- Bi₂InO₄F (No. 12): r2SCAN effective mass of the hole polaron 3.8 m0
- intermetallic Mg₅Ir (No. 12): r2SCAN V_zz at the Ir nucleus 6.53 ×10²¹ V/m², asymmetry parameter of the electric field gradient at Ir 0.70, abs(C_Q) for Ir 129 MHz, highest NQR transition frequency for Ir 69.5 MHz
- intermetallic Fe₃CoPd₄ (No. 12): r2SCAN + SOC magnetocrystalline anisotropy energy per unit volume 0.30 MJ/m³, magnetocrystalline anisotropy energy 0.051 meV per magnetic atom, anisotropy field 0.55 T, magnetic hardness parameter κ 0.44, theoretical limit of the magnetic energy product (BH)_max 369 kJ/m³
- a-Sb₀.₁₅Se₀.₅₄S₀.₃₁: r2SCAN low-frequency dielectric constant 9.865
- Ca2CuZn6 (P-3m1): r2SCAN Ranganathan–Ostoja-Starzewski anisotropy index 9.6
- magnesium rhodium tin silicide Mg₄Rh₂SnSi (No. 187): r2SCAN daylight transmittance of a 10 nm film 32 %
- Ce₂H₂BrCl₃ (No. 156): r2SCAN+rVV10 shifted to the HSE06 gap threshold energy for direct absorption of 1 per micrometer 4.18 eV, computed offset of the absorption onset above the band gap 0.06 eV, threshold energy for direct absorption of 10 per micrometer 4.36 eV, 589 nm absorption coefficient due to k-conserving transitions 0.00 per μm, theoretical maximum power conversion efficiency of a 0.5 μm thick solar cell from direct absorption 0.0 %
- hcp yttrium: vdW-DF3-opt2 shear modulus (isotropic average) 26.1 GPa, orientation-averaged Young's modulus 65.1 GPa, Poisson's ratio (polycrystalline average) 0.244, second-order elastic constant C12 24.2 GPa [expt.: shear modulus 25.8 GPa (hcp), Young's modulus 64.8 GPa (hcp), Poisson's ratio 0.265 (hcp), C12 28.5 GPa (hcp, single crystal, 350 K)]